DFT results

When Dy2TeSe2 (Immm) is calculated with DFT (r2SCAN), the κ_lat along the a axis at 300 K from the phonon Boltzmann equation in r2SCAN is 4.35 W/(m·K), the component of the lattice thermal conductivity tensor along b at 300 K (DFT-r2SCAN, BTE) is 4.17 W/(m·K), the c-axis κ_lat at 300 K from first-principles Boltzmann transport (r²SCAN) is 2.42 W/(m·K), the mean free path above which phonons carry half of the heat at 300 K (Boltzmann transport, r²SCAN) is 24.4 nm, the direction-averaged phonon thermal conductivity of the isotopically pure crystal at 300 K from the Boltzmann transport equation with r2SCAN is 3.69 W/(m·K) and the proportion of the scattering of heat-conducting phonons due to four-phonon processes at 300 K with the r²SCAN meta-GGA is 22.3 %. When rhombohedral yttrium oxyfluoride is calculated with DFT (r2SCAN), the κ_lat along the a axis at 300 K from the phonon Boltzmann equation in r2SCAN is 8.46 W/(m·K), the component of the lattice thermal conductivity tensor along b at 300 K (DFT-r2SCAN, BTE) is 8.46 W/(m·K), the c-axis κ_lat at 300 K from first-principles Boltzmann transport (r²SCAN) is 5.85 W/(m·K), the mean free path above which phonons carry half of the heat at 300 K (Boltzmann transport, r²SCAN) is 20.3 nm, the direction-averaged phonon thermal conductivity of the isotopically pure crystal at 300 K from the Boltzmann transport equation with r2SCAN is 7.59 W/(m·K) and the four-phonon contribution to the total scattering rate of heat-carrying phonons at 300 K (BTE, r2SCAN) is 6.0 %. We ran DFT (r2SCAN) on Ca2Si3O8 (C2/m, #12) and found that its κ_lat along the a axis at 300 K from the phonon Boltzmann equation in r2SCAN is 4.07 W/(m·K), its component of the lattice thermal conductivity tensor along b at 300 K (DFT-r2SCAN, BTE) is 2.84 W/(m·K), its c-axis κ_lat at 300 K from first-principles Boltzmann transport (r²SCAN) is 6.41 W/(m·K), its mean free path above which phonons carry half of the heat at 300 K (Boltzmann transport, r²SCAN) is 8.5 nm, its direction-averaged phonon thermal conductivity of the isotopically pure crystal at 300 K from the Boltzmann transport equation with r2SCAN is 4.35 W/(m·K) and its four-phonon contribution to the total scattering rate of heat-carrying phonons at 300 K (BTE, r2SCAN) is 24.1 %. We ran DFT (r2SCAN) on CaRh2O4 (Pnma) and found that its κ_lat along the a axis at 300 K from the phonon Boltzmann equation in r2SCAN is 7.41 W/(m·K), its component of the lattice thermal conductivity tensor along b at 300 K (DFT-r2SCAN, BTE) is 25.12 W/(m·K), its c-axis κ_lat at 300 K from first-principles Boltzmann transport (r²SCAN) is 10.77 W/(m·K), its mean free path above which phonons carry half of the heat at 300 K (Boltzmann transport, r²SCAN) is 48.0 nm, its direction-averaged phonon thermal conductivity of the isotopically pure crystal at 300 K from the Boltzmann transport equation with r2SCAN is 14.53 W/(m·K) and its four-phonon contribution to the total scattering rate of heat-carrying phonons at 300 K (BTE, r2SCAN) is 18.8 %. When Al2MgGeN4 (I-42m, #121) is calculated with DFT (r2SCAN), the κ_lat along the a axis at 300 K from the phonon Boltzmann equation in r2SCAN is 93.57 W/(m·K), the component of the lattice thermal conductivity tensor along b at 300 K (DFT-r2SCAN, BTE) is 93.57 W/(m·K), the c-axis κ_lat at 300 K from first-principles Boltzmann transport (r²SCAN) is 90.02 W/(m·K), the mean free path above which phonons carry half of the heat at 300 K (Boltzmann transport, r²SCAN) is 191.7 nm, the direction-averaged phonon thermal conductivity of the isotopically pure crystal at 300 K from the Boltzmann transport equation with r2SCAN is 104.77 W/(m·K) and the four-phonon contribution to the total scattering rate of heat-carrying phonons at 300 K (BTE, r2SCAN) is 1.4 %. Experimentally, CaSiO3 (P-1) has a thermal conductivity of 2.5 W/(m K) (wollastonite) and a thermal conductivity of 4.03 W/(m K) (wollastonite, polycrystal, 298 K). When breyite (calcium metasilicate) is calculated with DFT (r2SCAN), the κ_lat along the a axis at 300 K from the phonon Boltzmann equation in r2SCAN is 2.80 W/(m·K), the component of the lattice thermal conductivity tensor along b at 300 K (DFT-r2SCAN, BTE) is 2.76 W/(m·K), the c-axis κ_lat at 300 K from first-principles Boltzmann transport (r²SCAN) is 2.75 W/(m·K), the mean free path above which phonons carry half of the heat at 300 K (Boltzmann transport, r²SCAN) is 17.6 nm, the direction-averaged phonon thermal conductivity of the isotopically pure crystal at 300 K from the Boltzmann transport equation with r2SCAN is 2.92 W/(m·K) and the four-phonon contribution to the total scattering rate of heat-carrying phonons at 300 K (BTE, r2SCAN) is 7.2 %. We ran r2SCAN+rVV10 on PbSb2Te4 (R-3m, #166) and found that its κ_lat along the a axis at 300 K from the phonon Boltzmann equation in r2SCAN is 1.32 W/(m·K), its component of the lattice thermal conductivity tensor along b at 300 K (DFT-r2SCAN, BTE) is 1.32 W/(m·K), its c-axis κ_lat at 300 K from first-principles Boltzmann transport (r²SCAN) is 0.56 W/(m·K), its mean free path above which phonons carry half of the heat at 300 K (Boltzmann transport, r²SCAN) is 8.8 nm, its direction-averaged phonon thermal conductivity of the isotopically pure crystal at 300 K from the Boltzmann transport equation with r2SCAN is 1.07 W/(m·K) and its four-phonon contribution to the total scattering rate of heat-carrying phonons at 300 K (BTE, r2SCAN) is 10.8 %. We ran DFT (r2SCAN) on tetragonal lanthanum oxyfluoride and found that its κ_lat along the a axis at 300 K from the phonon Boltzmann equation in r2SCAN is 8.40 W/(m·K), its component of the lattice thermal conductivity tensor along b at 300 K (DFT-r2SCAN, BTE) is 8.40 W/(m·K), its c-axis κ_lat at 300 K from first-principles Boltzmann transport (r²SCAN) is 4.78 W/(m·K), its mean free path above which phonons carry half of the heat at 300 K (Boltzmann transport, r²SCAN) is 16.3 nm, its direction-averaged phonon thermal conductivity of the isotopically pure crystal at 300 K from the Boltzmann transport equation with r2SCAN is 7.20 W/(m·K) and its four-phonon contribution to the total scattering rate of heat-carrying phonons at 300 K (BTE, r2SCAN) is 6.5 %. When scandium aluminate (ScAlO3) (P6_3cm, #185) is calculated with DFT (r2SCAN), the κ_lat along the a axis at 300 K from the phonon Boltzmann equation in r2SCAN is 17.23 W/(m·K), the component of the lattice thermal conductivity tensor along b at 300 K (DFT-r2SCAN, BTE) is 17.23 W/(m·K), the c-axis κ_lat at 300 K from first-principles Boltzmann transport (r²SCAN) is 18.02 W/(m·K), the mean free path above which phonons carry half of the heat at 300 K (Boltzmann transport, r²SCAN) is 65.8 nm, the direction-averaged phonon thermal conductivity of the isotopically pure crystal at 300 K from the Boltzmann transport equation with r2SCAN is 17.74 W/(m·K) and the four-phonon contribution to the total scattering rate of heat-carrying phonons at 300 K (BTE, r2SCAN) is 3.6 %. When Ni3Ca2O8 (C2/m, #12) is calculated with r2SCAN+rVV10, the κ_lat along the a axis at 300 K from the phonon Boltzmann equation in r2SCAN is 15.47 W/(m·K), the component of the lattice thermal conductivity tensor along b at 300 K (DFT-r2SCAN, BTE) is 21.28 W/(m·K), the c-axis κ_lat at 300 K from first-principles Boltzmann transport (r²SCAN) is 23.65 W/(m·K), the mean free path above which phonons carry half of the heat at 300 K (Boltzmann transport, r²SCAN) is 72.6 nm, the direction-averaged phonon thermal conductivity of the isotopically pure crystal at 300 K from the Boltzmann transport equation with r2SCAN is 20.48 W/(m·K) and the four-phonon contribution to the total scattering rate of heat-carrying phonons at 300 K (BTE, r2SCAN) is 2.3 %. When Al2SeS2 (I4_1md, #109) is calculated with DFT (r2SCAN), the κ_lat along the a axis at 300 K from the phonon Boltzmann equation in r2SCAN is 5.43 W/(m·K), the component of the lattice thermal conductivity tensor along b at 300 K (DFT-r2SCAN, BTE) is 5.43 W/(m·K), the c-axis κ_lat at 300 K from first-principles Boltzmann transport (r²SCAN) is 5.52 W/(m·K), the mean free path above which phonons carry half of the heat at 300 K (Boltzmann transport, r²SCAN) is 168.8 nm, the direction-averaged phonon thermal conductivity of the isotopically pure crystal at 300 K from the Boltzmann transport equation with r2SCAN is 5.55 W/(m·K) and the four-phonon contribution to the total scattering rate of heat-carrying phonons at 300 K (BTE, r2SCAN) is 13.8 %. We ran r2SCAN+rVV10 on Li2HgSiTe4 (I-42m) and found that its κ_lat along the a axis at 300 K from the phonon Boltzmann equation in r2SCAN is 1.60 W/(m·K), its component of the lattice thermal conductivity tensor along b at 300 K (DFT-r2SCAN, BTE) is 1.60 W/(m·K), its c-axis κ_lat at 300 K from first-principles Boltzmann transport (r²SCAN) is 1.08 W/(m·K), its mean free path above which phonons carry half of the heat at 300 K (Boltzmann transport, r²SCAN) is 12.7 nm, its direction-averaged phonon thermal conductivity of the isotopically pure crystal at 300 K from the Boltzmann transport equation with r2SCAN is 1.45 W/(m·K) and its four-phonon contribution to the total scattering rate of heat-carrying phonons at 300 K (BTE, r2SCAN) is 24.8 %. We ran DFT (r2SCAN) on Au2SrO4 (I4_1/a, #88) and found that its κ_lat along the a axis at 300 K from the phonon Boltzmann equation in r2SCAN is 13.68 W/(m·K), its component of the lattice thermal conductivity tensor along b at 300 K (DFT-r2SCAN, BTE) is 13.68 W/(m·K), its c-axis κ_lat at 300 K from first-principles Boltzmann transport (r²SCAN) is 16.84 W/(m·K), its mean free path above which phonons carry half of the heat at 300 K (Boltzmann transport, r²SCAN) is 82.2 nm, its direction-averaged phonon thermal conductivity of the isotopically pure crystal at 300 K from the Boltzmann transport equation with r2SCAN is 14.76 W/(m·K) and its four-phonon contribution to the total scattering rate of heat-carrying phonons at 300 K (BTE, r2SCAN) is 4.9 %. We ran DFT (r2SCAN) on ZrPdSn (F-43m) and found that its κ_lat along the a axis at 300 K from the phonon Boltzmann equation in r2SCAN is 15.15 W/(m·K), its component of the lattice thermal conductivity tensor along b at 300 K (DFT-r2SCAN, BTE) is 15.15 W/(m·K), its c-axis κ_lat at 300 K from first-principles Boltzmann transport (r²SCAN) is 15.15 W/(m·K), its mean free path above which phonons carry half of the heat at 300 K (Boltzmann transport, r²SCAN) is 46.7 nm, its direction-averaged phonon thermal conductivity of the isotopically pure crystal at 300 K from the Boltzmann transport equation with r2SCAN is 16.32 W/(m·K) and its four-phonon contribution to the total scattering rate of heat-carrying phonons at 300 K (BTE, r2SCAN) is 5.2 %. When ThBaN2 (P6_3/mmc, #194) is calculated with DFT (r2SCAN), the κ_lat along the a axis at 300 K from the phonon Boltzmann equation in r2SCAN is 4.73 W/(m·K), the component of the lattice thermal conductivity tensor along b at 300 K (DFT-r2SCAN, BTE) is 4.73 W/(m·K), the c-axis κ_lat at 300 K from first-principles Boltzmann transport (r²SCAN) is 3.86 W/(m·K), the mean free path above which phonons carry half of the heat at 300 K (Boltzmann transport, r²SCAN) is 13.2 nm, the direction-averaged phonon thermal conductivity of the isotopically pure crystal at 300 K from the Boltzmann transport equation with r2SCAN is 4.45 W/(m·K) and the four-phonon contribution to the total scattering rate of heat-carrying phonons at 300 K (BTE, r2SCAN) is 8.0 %. We ran r2SCAN+rVV10 on GaZnAgTe3 (Cm, #8) and found that its κ_lat along the a axis at 300 K from the phonon Boltzmann equation in r2SCAN is 2.64 W/(m·K), its component of the lattice thermal conductivity tensor along b at 300 K (DFT-r2SCAN, BTE) is 3.46 W/(m·K), its c-axis κ_lat at 300 K from first-principles Boltzmann transport (r²SCAN) is 2.54 W/(m·K), its mean free path above which phonons carry half of the heat at 300 K (Boltzmann transport, r²SCAN) is 71.0 nm, its direction-averaged phonon thermal conductivity of the isotopically pure crystal at 300 K from the Boltzmann transport equation with r2SCAN is 2.94 W/(m·K) and its four-phonon contribution to the total scattering rate of heat-carrying phonons at 300 K (BTE, r2SCAN) is 25.0 %. When KNbO2(SeO4)·H2O (P21/c) is calculated with DFT (r2SCAN), the κ_lat along the a axis at 300 K from the phonon Boltzmann equation in r2SCAN is 1.26 W/(m·K), the component of the lattice thermal conductivity tensor along b at 300 K (DFT-r2SCAN, BTE) is 1.30 W/(m·K), the c-axis κ_lat at 300 K from first-principles Boltzmann transport (r²SCAN) is 1.29 W/(m·K), the mean free path above which phonons carry half of the heat at 300 K (Boltzmann transport, r²SCAN) is 10.7 nm, the direction-averaged phonon thermal conductivity of the isotopically pure crystal at 300 K from the Boltzmann transport equation with r2SCAN is 1.23 W/(m·K) and the four-phonon contribution to the total scattering rate of heat-carrying phonons at 300 K (BTE, r2SCAN) is 25.0 %. When InBiBa2S5 (Cmc2_1, #36) is calculated with r2SCAN+rVV10, the κ_lat along the a axis at 300 K from the phonon Boltzmann equation in r2SCAN is 2.80 W/(m·K), the component of the lattice thermal conductivity tensor along b at 300 K (DFT-r2SCAN, BTE) is 1.02 W/(m·K), the c-axis κ_lat at 300 K from first-principles Boltzmann transport (r²SCAN) is 1.17 W/(m·K), the mean free path above which phonons carry half of the heat at 300 K (Boltzmann transport, r²SCAN) is 21.4 nm, the direction-averaged phonon thermal conductivity of the isotopically pure crystal at 300 K from the Boltzmann transport equation with r2SCAN is 1.67 W/(m·K) and the four-phonon contribution to the total scattering rate of heat-carrying phonons at 300 K (BTE, r2SCAN) is 8.3 %. We ran DFT (r2SCAN) on LuNbN2 (Pnma) (remark: without scattering by electrons; metallic, and in good metals electrons carry most of the heat; the lattice part leaves out scattering by electrons, so may be too high) and found that its κ_lat along the a axis at 300 K from the phonon Boltzmann equation in r2SCAN is 12.08 W/(m·K), its component of the lattice thermal conductivity tensor along b at 300 K (DFT-r2SCAN, BTE) is 17.66 W/(m·K), its c-axis κ_lat at 300 K from first-principles Boltzmann transport (r²SCAN) is 9.56 W/(m·K), its direction-averaged phonon thermal conductivity of the isotopically pure crystal at 300 K from the Boltzmann transport equation with r2SCAN is 13.11 W/(m·K) and its lattice contribution to the thermal conductivity at 300 K, maximized over direction (Boltzmann equation, r2SCAN functional) is 17.66 W/(m·K). We ran r2SCAN+rVV10 on V8O (P42/mnm) (remark: without scattering by electrons; metallic, and in good metals electrons carry most of the heat; the lattice part leaves out scattering by electrons, so may be too high) and found that its κ_lat along the a axis at 300 K from the phonon Boltzmann equation in r2SCAN is 31.03 W/(m·K), its component of the lattice thermal conductivity tensor along b at 300 K (DFT-r2SCAN, BTE) is 31.03 W/(m·K), its c-axis κ_lat at 300 K from first-principles Boltzmann transport (r²SCAN) is 61.40 W/(m·K), its direction-averaged phonon thermal conductivity of the isotopically pure crystal at 300 K from the Boltzmann transport equation with r2SCAN is 41.18 W/(m·K) and its lattice contribution to the thermal conductivity at 300 K, maximized over direction (Boltzmann equation, r2SCAN functional) is 61.40 W/(m·K). When ordered SrSe0.75S0.25 (R-3m, #166) is calculated with r2SCAN+rVV10, the κ_lat along the a axis at 300 K from the phonon Boltzmann equation in r2SCAN is 9.09 W/(m·K), the component of the lattice thermal conductivity tensor along b at 300 K (DFT-r2SCAN, BTE) is 9.09 W/(m·K), the c-axis κ_lat at 300 K from first-principles Boltzmann transport (r²SCAN) is 8.32 W/(m·K), the mean free path above which phonons carry half of the heat at 300 K (Boltzmann transport, r²SCAN) is 33.0 nm, the direction-averaged phonon thermal conductivity of the isotopically pure crystal at 300 K from the Boltzmann transport equation with r2SCAN is 9.09 W/(m·K) and the four-phonon contribution to the total scattering rate of heat-carrying phonons at 300 K (BTE, r2SCAN) is 12.0 %. We ran DFT (r2SCAN) on BeCd4Te5 (I-4, #82) and found that its κ_lat along the a axis at 300 K from the phonon Boltzmann equation in r2SCAN is 4.04 W/(m·K), its component of the lattice thermal conductivity tensor along b at 300 K (DFT-r2SCAN, BTE) is 4.04 W/(m·K), its c-axis κ_lat at 300 K from first-principles Boltzmann transport (r²SCAN) is 3.48 W/(m·K), its mean free path above which phonons carry half of the heat at 300 K (Boltzmann transport, r²SCAN) is 159.0 nm, its direction-averaged phonon thermal conductivity of the isotopically pure crystal at 300 K from the Boltzmann transport equation with r2SCAN is 3.90 W/(m·K) and its four-phonon contribution to the total scattering rate of heat-carrying phonons at 300 K (BTE, r2SCAN) is 17.1 %. When Mg3SeS2 (Cc, #9) is calculated with DFT (r2SCAN), the κ_lat along the a axis at 300 K from the phonon Boltzmann equation in r2SCAN is 14.25 W/(m·K), the component of the lattice thermal conductivity tensor along b at 300 K (DFT-r2SCAN, BTE) is 12.07 W/(m·K), the c-axis κ_lat at 300 K from first-principles Boltzmann transport (r²SCAN) is 14.32 W/(m·K), the mean free path above which phonons carry half of the heat at 300 K (Boltzmann transport, r²SCAN) is 104.3 nm, the direction-averaged phonon thermal conductivity of the isotopically pure crystal at 300 K from the Boltzmann transport equation with r2SCAN is 14.06 W/(m·K) and the four-phonon contribution to the total scattering rate of heat-carrying phonons at 300 K (BTE, r2SCAN) is 8.3 %. We ran DFT (r2SCAN) on ordered Mg0.75Zn0.25Te (P-43m, #215) and found that its κ_lat along the a axis at 300 K from the phonon Boltzmann equation in r2SCAN is 11.65 W/(m·K), its component of the lattice thermal conductivity tensor along b at 300 K (DFT-r2SCAN, BTE) is 11.65 W/(m·K), its c-axis κ_lat at 300 K from first-principles Boltzmann transport (r²SCAN) is 11.65 W/(m·K), its mean free path above which phonons carry half of the heat at 300 K (Boltzmann transport, r²SCAN) is 194.6 nm, its direction-averaged phonon thermal conductivity of the isotopically pure crystal at 300 K from the Boltzmann transport equation with r2SCAN is 12.14 W/(m·K) and its four-phonon contribution to the total scattering rate of heat-carrying phonons at 300 K (BTE, r2SCAN) is 17.5 %.